Calculations on rhombohedral AuGe₅Te₄ in R-3m with r2SCAN yield an enthalpy of formation of 0.06 eV per atom.